DFT results

We ran PBEsol on Li2TaNbO6 [I4mm] (remark: doubtful: the cell and its end members may not have kept one structure) and found that its energy relative to the composition-weighted average of LiNbO3 and LiTaO3 in their P4mm forms is 1.958 meV atom⁻¹.